When Ca2PbHfO6 [P21/c] is calculated with r2SCAN, the calculated VBM–CBM gap is 2.94 eV.
We ran HSE06 on tetragonal Au1 C1 La2 Rh1 [#123] and found that its calculated VBM–CBM gap is 0.00 eV.
We ran r2SCAN on monoclinic F5 O1 Sn2 [#12] and found that its calculated VBM–CBM gap is 2.54 eV.
We ran HSE06 on Na2LaAcSe4 [P2/m] and found that its calculated VBM–CBM gap is 2.90 eV.
When orthorhombic In1 Mg5 Pd6 [#71] is calculated with r2SCAN, the calculated VBM–CBM gap is 0.00 eV.
We ran HSE06 on rhombohedral B2 Gd1 O6 Sc1 [#148] and found that its calculated VBM–CBM gap is 6.43 eV.
We ran r²SCAN+rVV10 on orthorhombic Nb2 Ta1 Te8 W1 [#44] and found that its calculated VBM–CBM gap is 0.00 eV.
We ran HSE06 on LaGdZn2As2O2 [P4mm] and found that its calculated VBM–CBM gap is 1.53 eV.